Computed values

Calculations on gaseous VO(OEt)3⁻ (doublet, anion of: triethoxooxovanadium) with ωB97X-D3(BJ) yield a shortest V-O distance (center to ligand) of 1.603 Å, a longest V-O distance (center to ligand) of 1.884 Å, a smallest O-V-O angle of 98 degrees and a largest O-V-O angle of 118 degrees.